GGA-PBEsol run on InGa3Al3N7 (Cm) finished: average electron effective mass = 0.21 m₀
LAK run on Ga3PSb2 (P3m1) finished: density of states within about 0.4 eV of the Fermi energy = 0.035 states/eV per atom
mBEEF run on Al1 Cu4 La2 Sn3 (#115) finished: density of states within about 0.4 eV of the Fermi energy = 0.387 states/eV per atom
r²SCAN run on P3 Tc2 (#12), neutral technetium-site vacancy (6-fold site), supercell of 30 atoms finished: mean outward displacement of first-shell atoms from the defect site = -0.051 angstrom, maximum host-atom displacement Δr_max = 0.154 angstrom
HSEsol run on Mo5 Nb1 Ta4(110) slab (#123), 9.0-Å-thick slab (remark: doubtful) finished: density of states within about 0.2 eV of the Fermi energy = 0.558 states/eV per atom
SCAN+rVV10 run on K1 Na2 P1(110) slab (#225), 10.1-Å-thick slab (remark: doubtful: it includes the strain energy of another functional's geometry) finished: surface formation energy = 0.49 J/m2
AM05 run on Nb1 Pd1 Pt1 Rh1 (#119), neutral rhodium on the niobium site, supercell of 32 atoms finished: density of states within about 0.4 eV of the Fermi energy = 0.807 states/eV per atom
PET-OMAD-S (machine-learned potential) run on Ag2 Sc1 Zn1 (#99) finished: lowest optical phonon frequency at Γ (imaginary shown as negative) = 117.5 cm-1
r²SCAN run on Co4 Hf5 Sc4 Zr1 (#1) finished: mean bond length at the Hf site for 3-fold coordination = 2.600 angstrom
GGA-PBEsol run on Hf6Sb2As (P-62m) finished: lowest optical phonon frequency at Γ (imaginary shown as negative) = -32.44 cm-1
r²SCAN run on As1 Ba1 Cu1(110) slab (#109), 6.2-Å-thick slab finished: electron affinity = 2.27 eV
SevenNet-0 (machine-learned potential) run on ZrNb3Ti2Ge4 (Amm2) finished: G_VRH = 42.09 GPa, Young's modulus E in the Hill approximation = 115.7 GPa, maximum zone-centre phonon frequency ω_max of the modelled cell = 259.0 cm-1, Zr2TiGe2–Nb2TiGe2 mixing energy (P4/mbm endmembers as reference) = 1.483 meV/atom, Hill-averaged Poisson ratio = 0.375, speed of sound (longitudinal, polycrystalline) = 5.406 km s⁻¹
HSE run on Ag1 Au1 Ca1 Sr1, (110) surface slab, ≈8 Å thick, Ag → Hg substitution at the outermost Ag sites finished: work function φ = 2.79 eV
MACE-MPA-0 (machine-learned potential) run on Ir1 Mn2 N1(11-20) slab (#187), 6.6-Å-thick slab finished: surface formation energy = 2.38 J/m2
HSE run on akimotoite (MgSiO3) (R-3), Ta substituting for Mg, 1 in 8 (remark: doubtful: it includes the strain energy of another functional's geometry) finished: ΔE_sub = 6.11 eV
r²SCAN run on BaSr (P-3m1), (10-10) surface, 11.0 Å film finished: surface formation energy = 0.35 J/m2